At the LDA on r2SCAN+rVV10 geometries level, a free-standing (-111) film of 6 cation layers cut from monoclinic (P21/c) ZrO2 (with 2 H2O taken up on each face, doped with 1 Al for Zr and 1 interstitial H per 44 Å² cell, dopants in the outermost cation layer) (remark: the same calculation in r2SCAN+rVV10 missed its lab check) shows an E(Al in the given layer) − E(Al at the film center) of -1.022 eV per Al.
At the r2SCAN on r2SCAN+rVV10 geometries level, a free-standing (110) film of 6 cation layers cut from rutile (P42/mnm) TiO2 (2×1 cell, bare, doped with 1 Al for Ti and 1 F for O per 38 Å² cell, dopants in the second cation layer) (remark: the same calculation in r2SCAN+rVV10 missed its lab check) shows an E(Al in the given layer) − E(Al at the film center) of -0.239 eV per Al.
At the r2SCAN on r2SCAN+rVV10 geometries level, a substrate-free HfO₂ film with a thickness of 6 cation layers, cut parallel to the (100) plane of the polar Pca21 crystal (polar axis along c, 1×2 cell, no passivation, 1 Hf replaced by Al and 1 O replaced by F per 51 Å² cell, dopants in the second cation layer from the surface) (remark: the same calculation in r2SCAN+rVV10 missed its lab check; includes a lasting rearrangement of the host; the doped film is only metastable with the dopants in the middle; includes a rearrangement of a face with the dopants in the middle) shows an E(Al in the given layer) − E(Al at the film center) of -0.472 eV per Al.